Simulation summary

Q: What does r2SCAN+rVV10 give for initially bare Cu(111), after adsorbing 1.5 N per nm² (0.66 nm² cell) (remark: from a provisional projection)?
A: The mean ICOHP of the intact back bonds to Cu before the modification (surface Cu bonded to 1 N of the added atoms) is -0.86 eV and the mean ICOHP of the intact back bonds to Cu after the modification (surface Cu bonded to 1 N of the added atoms) is -0.71 eV.